{"compound": "4H-SiC", "space_group": "P63mc", "system": "interstitial Mo, 4H polytype, charge +2, spin 1, about Cs symmetry, nucleus: C with 4 Si at 1.85 to 1.89 Å, 4.02 Å from the atom with the most spin, mean of 2 alike", "method": "DD-PBE0 on HSE06 geometries", "remark": "the ground state is unsure", "¹³C Fermi contact term a [MHz]": 6.05, "anisotropic ¹³C HFC A_aniso (A∥ = A_iso + 2A_aniso) [MHz]": 1.07, "spin density integrated over the atom's Voronoi cell [electrons]": 0.018}